Computed values

Within HSE06 on r2SCAN geometries, an O atom (bonded to 2 In, 1 Ga and 1 Zn; 3.13 Å from the defect) at interstitial H (charge -1; as a hydroxyl; nearest metals Ga at 2.3 Å, Ga at 2.4 Å, Zn at 2.4 Å, In at 2.6 Å and Zn at 2.7 Å) in InGaZnO4 in the amorphous state (remark: such values missed their lab check; a learned potential made the glass; it may ionize in a larger cell; metals trap two of the electrons, and in HSE06 such forms are almost never as stable as charge +1; includes a lasting rearrangement of the glass) is found to have a nuclear quadrupole coupling constant C_Q of ¹⁷O of -2.92 MHz.